First-principles data

We ran revTPSS on LuTaO4 in I41/a and found that its mh* (harmonic average over directions) is 1.933 m0.
We ran mBEEF on NaBaHgBi in F-43m, cubic (remark: doubtful) and found that its mh* (harmonic average over directions) is 0.229 m0.